- amorphous In-Zn oxide (In:Zn = 5:1), In atom (bonded to 5 O; to 6 O without the defect; 2.47 Å from the defect) at an O vacancy with one H 2.8 Å away (charge -1; as H on metal; the missing O was bonded to 2 In and 1 Zn; the metals nearest to the vacant site are In at 1.8 Å, Zn at 1.9 Å, In at 2.5 Å, Zn at 2.7 Å and In at 3.6 Å): r2SCAN meta-GGA (remark: such values missed their lab check, which had only other elements; a learned potential made the glass; it may ionize in a larger cell; metals trap two of the electrons, and in HSE06 such forms are almost never as stable as charge +1) quadrupole coupling C_Q of ¹¹⁵In -281 MHz, field-gradient asymmetry η 0.52
- amorphous In-Ga-Zn oxide (In:Ga:Zn = 3:2:1), In atom (bonded to 5 O; 3.87 Å from the defect) at interstitial H (charge +1; as a hydroxyl; nearest metals In at 2.6 Å, In at 2.6 Å, Ga at 2.6 Å, Ga at 2.7 Å and In at 3.0 Å): HSE06 on r2SCAN geometries (remark: such values missed their lab check, which had only other elements; a learned potential made the glass) quadrupole coupling C_Q of ¹¹⁵In 238 MHz